DFT results

Ti8C5(0001) with a TbHg(111) overlayer was studied in r2SCAN+rVV10, where its work of separation per unit area equals 2.99 J m-2, its smallest cross-interface atomic separation equals 2.35 Å and its contact potential equals -2.11 eV.
strontium cyanamide (01-12) with a copper indium oxide (11-20) overlayer was studied in r2SCAN+rVV10, where its work of separation per unit area equals 1.28 J m-2, its smallest cross-interface atomic separation equals 2.21 Å and its interface dipole Δ equals 1.24 eV.